First-principles data

Compound	System	Theory	Remark	Quadrupole coupling C_Q of ⁷¹Ga [MHz]	Field-gradient asymmetry η
amorphous mixed oxide of indium, gallium and zinc in the atomic proportions 2:3:1	Ga atom (bonded to 4 O; 3.83 Å from the defect) at interstitial H (charge -1; as H on metal; nearest metals Ga at 1.9 Å, In at 1.9 Å, Ga at 3.0 Å, Ga at 3.2 Å and Ga at 3.3 Å)	r2SCAN meta-GGA	such values missed their lab check; a learned potential made the glass; usually not the lowest form at this charge	9.2	0.05